{"compound": "α-cristobalite SiO2(101) surface with 4.9 NH2 groups per nm²", "system": "surface O atom (bonded to 2 Si; 1.9 Å below the surface's top heavy atom; one of 20 alike)", "method": "HSE06 ΔSCF on r²SCAN+rVV10 geometries", "remark": "its lab check passed, but had no case like this; one of several forms of this termination; the surface is metastable, as it has a lower form", "core-level O 1s binding energy (from the vacuum level, calibrated to one measured line) [eV]": 536.32, "core-level O 1s binding-energy shift (relative to the substrate's own line) [eV]": 0.02}
{"compound": "hydroxylated α-Al2O3(0001) termination with 15.3 μ-OH/nm²", "system": "O atom (in C3H9HfO3; bonded to C and Hf; accepting an H bond from O; one of 3 alike) of the adsorbed product of the step O-H* + Hf(OMe)4 → O-Hf(OMe)3* + MeOH, adsorbed at a surface density of 0.73 × 10¹⁴ per cm²", "method": "HSE06 ΔSCF on r²SCAN+rVV10 geometries", "remark": "its lab check passed, but had no case like this; the product may have lower forms", "core-level O 1s binding energy (from the vacuum level of the adsorbate-free surface, calibrated to one measured line) [eV]": 535.03, "core-level O 1s binding-energy shift (relative to the substrate's own line) [eV]": 0.88}